First-principles data

compound & symmetry & case & method & remark & result \\
\hline
bismuth pyrotitanate (Bi$_{2}$Ti$_{2}$O$_{7}$) & Ima2, No. 46 & - & r²SCAN shifted to the HSE06 gap + SOC & - & optical absorption edge at 1 μm⁻¹ (direct transitions only) 3.86 eV; calculated excess of the optical onset over the energy gap 0.31 eV; optical absorption edge at 10 μm⁻¹ (direct transitions only) 3.95 eV; absorption coefficient at 589 nm from direct transitions 0.00 per μm; photovoltaic efficiency limit of a 0.5 μm film from direct optical transitions 0.1 % \\
La$_{2}$NiIr & Amm2, No. 38 & - & DFT-r2SCAN & - & mean imaginary part of the interband dielectric function from 800 to 2500 nm 25 \\
Nb2Rh3Zn & P4/mmm & - & DFT-r2SCAN & - & ε$_{2}$^inter(0.5 eV) 58; ε$_{2}$^inter(0.75 eV) 37; ε$_{2}$^inter(1 eV) 31; ε$_{2}$^inter(1.25 eV) 21; ε$_{2}$^inter(1.5 eV) 22; ε$_{2}$^inter(2 eV) 30 \\
KZnSb & P-6m2, No. 187 & - & r²SCAN+rVV10 shifted to the HSE06 gap & - & calculated excess of the optical onset over the energy gap 0.18 eV; optical absorption edge at 10 μm⁻¹ (direct transitions only) 1.72 eV; photovoltaic efficiency limit of a 0.5 μm film from direct optical transitions 27.7 % \\
Sc$_{2}$V$_{3}$Si$_{4}$ & P2$_{1}$/c, No. 14 & - & DFT-r2SCAN & - & mean Sc Bader volume 10.6 Å^3; mean V Bader volume 11.3 Å^3; mean Si Bader volume 19.6 Å^3 \\
La$_{2}$W$_{2}$C$_{3}$ & C2/m, No. 12 & - & DFT-r2SCAN & - & reflectivity for light of wavelength 450 nm 41 %; reflectivity for light of wavelength 550 nm 44 %; reflectivity for light of wavelength 633 nm 51 %; reflectivity for light of wavelength 650 nm 53 % \\
AgIn$_{12}$Sn$_{6}$ & R-3, No. 148 & - & DFT-r2SCAN & - & density of electronic states at ε$_{F}$ 0.43 per eV per atom \\
Zr$_{2}$NiPt & Amm2, No. 38 & - & DFT-r2SCAN & - & bulk modulus B$_{0}$ 163 GPa \\
GaAl(PO$_{4}$)$_{2}$ & C2, No. 5 & - & DFT-r2SCAN & - & 4s orbital population per Ga atom (occupied states) 0.5; gallium 4s band centre (filled states only, valence band top at zero) -7.17 eV; 4p orbital population per Ga atom (occupied states) 0.8; gallium 4p band centre (filled states only, valence band top at zero) -4.37 eV; 3p orbital population per Al atom (occupied states) 0.7; aluminum 3p band centre (filled states only, valence band top at zero) -4.35 eV \\
Ba$_{2}$Pt$_{4}$Ga$_{3}$Sb & P-4m2, No. 115 & - & DFT-r2SCAN & - & hyperbolic bandwidth 0.00 eV; mean imaginary part of the interband dielectric function from 800 to 2500 nm 35 \\
Rb$_{2}$GdYS$_{4}$ & P-3m1, No. 164 & - & DFT-HSE06 & - & calculated bandgap energy 3.28 eV \\
EuPtCd & Pnma & - & DFT-r2SCAN & metallic, and in good metals electrons carry most of the heat & bulk-to-shear modulus ratio 2.72; longitudinal sound velocity 3.21 km s⁻¹; speed of sound (transverse waves) 1.59 km s⁻¹; mean acoustic wave velocity 1.79 km s⁻¹; θ$_{D}$ 187 K; amorphous limit of the lattice thermal conductivity 0.44 W/(m K) \\
TiCoGa5 & P4/mmm & - & DFT-r2SCAN & - & ε$_{2}$^inter(3 eV) 21; ε$_{2}$^inter(5 eV) 15 \\
Y$_{6}$Zn$_{5}$Si & Cmmm, No. 65 & - & DFT-r2SCAN & - & ρ × λ (worst axis) 27.2 ×10⁻¹⁶ Ω m² \\
TiIr2Be & Fm-3m & 193Ir Mössbauer spectrum & DFT-r2SCAN & - & Ir Mössbauer isomer shift with respect to iridium metal 0.38 mm/s; Ir Mössbauer ΔE$_{Q}$ 0.00 mm/s \\
CuNiIO6 & P42nm & - & DFT-HSE06 & - & calculated bandgap energy 1.08 eV \\
CsPbFe$_{2}$Br$_{8}$ & Cm, No. 8 & - & r²SCAN+U+rVV10 & - & ΔH$_{f}$ -0.99 eV/atom \\
Sc2MgInN & P4/mmm & - & DFT-r2SCAN & - & volume-normalised absorption cross-section of a small spherical particle in water over 400–700 nm 13 μm²/μm³; volume-normalised absorption cross-section of a small spherical particle in water over 700–1350 nm 5.2 μm²/μm³ \\
MgZr$_{2}$Rh$_{2}$ & P4/mbm, No. 127 & - & DFT-r2SCAN & - & average net Bader charge per Mg atom 1.39 e; average net Bader charge per Zr atom 1.49 e; average net Bader charge per Rh atom -2.19 e \\
Au$_{3}$Si & Pmmn, No. 59 & - & DFT-r2SCAN & - & bandgap calculated with spin–orbit coupling (SOC) 0.00 eV \\
CdSnAsP & Cc, No. 9 & - & r²SCAN+rVV10 & - & electron effective mass along a direction 4° from the reciprocal axis c* 0.042 m_0; effective mass of electrons at an angle of 4° to the crystallographic a axis 0.051 m_0; electron effective mass along [010] 0.052 m_0 \\
ScMgGe & Pnma, No. 62 & - & DFT-r2SCAN & - & site-projected magnetic moment of Sc 0.21 μ_B \\
Y3GeO5(OH)3 & P21/m & - & DFT-r2SCAN & - & cell volume per atom 10.7 Å^3/atom \\
NbVO$_{4}$ & I4$_{1}$/a, No. 88 & - & r²SCAN+U & - & net magnetization 0.33 μ_B/atom \\
HfNb2Mo8 & C2/m & - & DFT-r2SCAN & - & reflectivity for light of wavelength 450 nm 58 %; reflectivity for light of wavelength 550 nm 60 %; reflectivity for light of wavelength 633 nm 60 %; reflectivity for light of wavelength 650 nm 61 % \\
TaCrNi & Amm2, No. 38 & - & DFT-r2SCAN & - & 5d orbital population per Ta atom (occupied states) 4.0; centroid of the occupied Ta 5d PDOS (E$_{F}$ = 0) -2.41 eV; 3d orbital population per Cr atom (occupied states) 5.1; centroid of the occupied Cr 3d PDOS (E$_{F}$ = 0) -2.17 eV; 3d orbital population per Ni atom (occupied states) 8.7; centroid of the occupied Ni 3d PDOS (E$_{F}$ = 0) -2.56 eV \\
K$_{2}$PbGeBr$_{6}$ & R3, No. 146 & - & DFT-HSE06 & - & calculated E$_{g}$^dir 2.38 eV; bandgap calculated with spin–orbit coupling (SOC) 1.64 eV; calculated smallest direct gap including spin–orbit coupling (SOC) 1.64 eV \\
TlIn$_{2}$PaBr$_{8}$ & P2/m, No. 10 & - & r²SCAN+rVV10 & - & cell volume per atom 39.1 Å^3/atom \\
C$_{2}$H$_{8}$Br$_{2}$CdN$_{4}$S$_{2}$ & Pnma, No. 62 & - & r²SCAN+rVV10 & - & 4d orbital population per Cd atom (occupied states) 10; cadmium 4d band centre (filled states only, valence band top at zero) -7.28 eV; 2p orbital population per C atom (occupied states) 1.9; carbon 2p band centre (filled states only, valence band top at zero) -6.00 eV; 2p orbital population per N atom (occupied states) 4.0; nitrogen 2p band centre (filled states only, valence band top at zero) -5.80 eV \\
FeNi$_{2}$Rh$_{5}$ & I4/mmm, No. 139 & - & DFT-r2SCAN & - & bulk modulus B$_{0}$ 237 GPa \\
TlNbB$_{2}$O$_{6}$ & Pna2$_{1}$, No. 33 & - & DFT-r2SCAN & - & ΔE$_{hull}$ 0.0 meV/atom; atomisation energy per atom 6.27 eV/atom; density 5.03 g/cm3; formation enthalpy with spin-orbit coupling -2.460 eV/atom \\
Sc$_{5}$ZrZn$_{3}$ & P6$_{3}$/mcm, No. 193 & - & DFT-r2SCAN & - & average net Bader charge per Sc atom 1.26 e; average net Bader charge per Zr atom 0.43 e; average net Bader charge per Zn atom -2.24 e \\